Calculated properties

MACE-MPA-0 (machine-learned potential) gives WMoCSi (space group P3m1, #156) (remark: without LO-TO splitting) an ω_max(Γ) of 506 cm-1.